Crystal	Symmetry	Theory	Result
Mg$_3$Al$_4$Mo(HPO$_4$)$_4$(PO$_4$)$_4$·8H$_2$O	P1	PBE0	calculated energy band gap 2.4 eV
KAgZrS$_3$ (potassium silver zirconium sulfide)	Cmcm	DFT-r2SCAN	ΔE$_f$ -1.3 eV atom⁻¹